r2SCAN on HSE06 geometries run on diamond cubic elemental silicon (space group Fd-3m), yttrium interstitial defect, charge +2, spin 1/2, about C3v symmetry, nucleus: Si with 4 Si at 2.35 to 2.36 Å, 4.55 Å from the atom with the most spin, mean of 3 alike (remark: the isotropic part lacks core polarization) finished: Fermi-contact hyperfine coupling a for silicon-29 = -21.0 MHz, axial component b of the ²⁹Si hyperfine tensor (A∥ = a + 2b) = -0.28 MHz